DFT results

Crystal & System & Method & Remark & IR band intensity per simulation cell (electric field along the surface normal) [km/mol] \\
\hline
amorphous SiO2 with 4.1 OH per nm² & band of the antisymmetric C-H stretch of CH3 bonded to Si (4 modes per cell) at the reacting site after the step O-H* + SiMe3(NC4H8) → O-SiMe2(NC4H8)* + CH4, 1.5 nm² cell & r2SCAN+rVV10 & not checked against measurements; one small patch, and a learned potential made the glass; the product may have lower forms & 8.5 \\